DFT results

A 2D sheet of ordered W0.5Mo0.5Se2 (uniaxial strain of +1.5% in the sheet plane, transverse to the shortest primitive vector) was studied in DFT-PBEsol, where its calculated band gap equals 1.5 eV.
cubic TiBaO3 ((110) biaxial strain, ε = +1.5%) was studied in DFT-PBEsol, where its calculated band gap equals 1.6 eV. Experiment gives unstrained TiBaO3 (Pm-3m) a band gap of 3.41 eV (thermal gap from high-temperature equilibrium conductivity (above 600 C), conductivity minimum vs PO2).
YScAlN3 (Amm2) (at 12 GPa) was studied in DFT-PBEsol, where its calculated band gap equals 0.2 eV.
Within HSE06@PBE, Sn4S2TeSe (Pm) is found to have a calculated band gap of 0.8 eV.